Simulation summary

GAM run on HfZrNi₄B₄ in Cmmm finished: density of states within about 0.2 eV of the Fermi level = 0.538 states/eV per atom